{"compound": "[As(C2O4)2(OH)2]⁻ in aqueous solution", "system": "octahedral, singlet, ligand bound by 4 carboxyl O; ligand, in any protonation state: oxalate", "method": "ωB97M-V/SMD//B3LYP-D4 with no outer waters", "lowest Wiberg bond index (WBI) among the As–carboxyl O bonds": 0.49, "largest arsenic–carboxyl oxygen Wiberg bond order": 0.52, "Wiberg bond order of the As–hydroxide bond": 0.73}